[DFT-LDA] AuGaBr4 (Cmmm) (remark: doubtful: it includes the strain energy of another functional's geometry): enthalpy of formation = -0.66 eV atom⁻¹
[LAK] InAl2N3 (Cc): direction-averaged hole mass m_h (harmonic mean) = 0.887 m_e
[DFT (PBEsol)] Mo5Ag2 (Fmmm), biaxial ε_∥ = -2.25%, (001) plane: density of states within about 0.2 eV of the Fermi energy = 0.683 states/eV per atom, strain energy = 24.06 meV/atom, average in-plane normal stress (+ tensile, − compressive) = -11.18 GPa
[PET-OMat-S (machine-learned potential)] ZrB2 (P6/mmm), on the lattice of AlB2: lowest zone-centre optic mode frequency (negative when imaginary) = 576.6 cm^-1